Calculated properties

Q: What does rev-vdW-DF2 give for orthorhombic Mo2Co5Rh (space group Amm2) (remark: doubtful: it includes the strain energy of another functional's geometry)?
A: The ΔEf is -0.10 eV atom⁻¹.

Q: What does TM give for Pd2AsTe3 (space group P-3m1)?
A: The ΔEf is -0.26 eV atom⁻¹.

Task: estimate the rev-vdW-DF2 result for tetragonal Sc4ZrHg (space group P4/mmm) (remark: doubtful: it includes the strain energy of another functional's geometry).
Answer: ΔEf -0.13 eV atom⁻¹

Q: What does r2SCAN-L give for monoclinic Ca3BeGe6 (space group Pm) (remark: doubtful: it includes the strain energy of another functional's geometry)?
A: The ΔEf is -0.25 eV atom⁻¹.

Task: estimate the DFT (LDA) result for C3H7NO2Te (space group P212121) (remark: doubtful: it includes the strain energy of another functional's geometry).
Answer: ΔEf -0.51 eV atom⁻¹

Task: estimate the r2SCAN+rVV10 result for monoclinic Hf2SnSe6 (space group C2/m).
Answer: ΔEf -1.15 eV atom⁻¹

Q: What does DFT-PBEsol give for hexagonal FePdNi (space group P-6m2)?
A: The ΔEf is 0.03 eV atom⁻¹.

Q: What does r2SCAN+SOC give for monoclinic NbMo2Pt2Ge6 (space group Cm) (remark: doubtful: it includes the strain energy of another functional's geometry)?
A: The ΔEf is -0.06 eV atom⁻¹.